Formula	Symmetry	System	Functional	Remark	Result
ordered Cd$_{0.5}$Zn$_{0.5}$S	#115	-	HSE06	-	theoretical least direct gap 2.54 eV
CuPtSbS$_{3}$	#19	-	r2SCAN+rVV10	-	net moment 0.00 μB per atom
TiCo$_{7}$	#225	-	r2SCAN+DMFT at 600 K with a fixed double counting, paramagnetic, with an assumed rate for phonons	with mostly assumed scattering	resistivity at 600 K by DMFT 27 μΩ cm
Ti2WB2	P4/mbm	-	r2SCAN	-	volume 11.5 Å³ per atom
Cs$_{2}$CoSiO$_{4}$	#36	-	r2SCAN+U	-	shear modulus 14 GPa; Young's modulus 37 GPa
PdVO3	P-1	-	r2SCAN+U	-	volume 11.4 Å³ per atom
YScV$_{2}$O$_{8}$	#119	-	r2SCAN+U	-	share of the heat-carrying phonons' scattering that is by four-phonon collisions at 300 K by the Boltzmann equation in r2SCAN+U 16.0 %
ordered Mg$_{0.8}$Zn$_{0.2}$S	#160	temperature: 300	HSE06	-	lattice thermal conductivity along c at 300 K by the Boltzmann equation in HSE06 10.37 W/(m K)